First-principles data

formula & space group & theory & net spin moment [μB/atom] \\
\hline
Rb$_5$Au$_2$Bi & I4/mcm & r2SCAN & 0.00 \\
Mn$_5$B$_6$ & Cmmm & r2SCAN & 1.03 \\